Computed values

* a-SiO₂ (4.1 OH/nm²), etch step (*O)3SiF + HCl(g) + H2O(g) → (*O)2SiClF + *OH + H2O(g) (HCl breaking the Si-O back bond, with H2O as the proton's relay), Si site, starting coordination 1 F (1.58 Å) + 3 O (1.60, 1.61, 1.63 Å), rupture of the 1.63 Å bond, lateral cell area 1.45 nm²: HSE06-D3(BJ)//r2SCAN+rVV10 with a ωB97M-V cluster correction (remark: r2SCAN+rVV10 missed its lab check on barriers; a lower path may exist; one patch of a glass that a learned potential made; one site of one small amorphous model; the reference surface relaxed to a lower form; the surface is metastable, as it has a lower form) activation barrier relative to the adsorbed reactants 1.03 eV, ΔE_TS vs. isolated reactants 0.18 eV, E(TS) − E(adsorbed products) 1.59 eV, max(E_later − E_earlier) over all pairs of states on the reaction pathway, desorption included 1.09 eV
* OH-terminated a-MoO₃ (4.1 OH/nm²) as a model for molybdenum native oxide, reaction MoCl5 → MoCl4* + Cl*, lateral cell area: 1.46 nm²: HSE06-D3(BJ)//r2SCAN+rVV10 (remark: r2SCAN+rVV10 missed its lab check on barriers; from a constrained structure, not a true saddle; one patch of a glass that a learned potential made) activation energy from the adsorbed state 0.52 eV, saddle-point energy relative to the isolated reactants -0.42 eV